First-principles data

formula & symmetry & case & method & result \\
\hline
TaVGe2Si2 & No. 8 & - & DFT (PBE) & heat of formation -0.24 eV/atom \\
V12AlGe3 & Pmmm & - & DFT (PBE) & total magnetic moment per atom 0.00 Bohr magnetons per atom \\
Sr2HfTiO6 & Pmm2 & - & SevenNet-l3i5 (machine-learned potential) & volume per atom 13.4 Å3/atom \\
Ba2SrTi3O9 & No. 6 & - & DFT (PBEsol) & volume per atom 12.5 Å3/atom \\
CrGaF5 & Immm & - & DFT (PBEsol) & total magnetic moment per atom 0.57 Bohr magnetons per atom \\
HfNb2VO8 & No. 65 & uniaxially strained by +0.8% along [001] & optB86b-vdW & spin polarisation near the Fermi level 62.52 %; maximum site-projected spin moment 1.783 μ_B \\
InB3N3Sb & Pmm2 & at 2 GPa & r²SCAN+rVV10 & computed VBM–CBM gap 0.00 eV \\
Pd2Si & P63/mmc & - & DFT (PBEsol) & near-Fermi-level density of states (DOS, window half-width ≈ 0.2 eV) 0.456 states/eV per atom \\